When In3Ga2AlAs6 (space group P3m1) is calculated with DFT (PBEsol), the mass density is 5.214 g/cm^3, the mean nearest-neighbour distance is 2.515 Å, the unit-cell edge length a is 4.146 Å, the unit-cell parameter c is 20.55 Å and the avg. NN distance at the As site (4 neighbors) is 2.551 Å.
We ran PBE+D3(BJ) on VBr2 (vanadium(II) bromide) (space group P-3m1) (remark: not the ground state) and found that its mass density is 4.693 g/cm^3, its mean nearest-neighbour distance is 2.620 Å, its unit-cell edge length a is 3.782 Å, its unit-cell parameter c is 6.020 Å and its avg. NN distance at the Br site (3 neighbors) is 2.620 Å. As measured, it has a density of 4.61 g/cm³ (X-ray density) and a = 3.77 Å (CdI2 type).
We ran DFT (PBE) on TiFePt3Ni3 (space group P-4m2) and found that its mass density is 13.42 g/cm^3, its mean nearest-neighbour distance is 2.615 Å, its unit-cell edge length a is 3.774 Å, its unit-cell parameter c is 7.515 Å and its avg. NN distance at the Ti site (12 neighbors) is 2.709 Å.
When CaAl2S4 (calcium thioaluminate) (space group Fd-3m) is calculated with DFT (PBEsol), the mass density is 2.548 g/cm^3, the mean nearest-neighbour distance is 2.476 Å, the unit-cell edge length a is 10.50 Å and the avg. NN distance at the Ca site (4 neighbors) is 2.592 Å.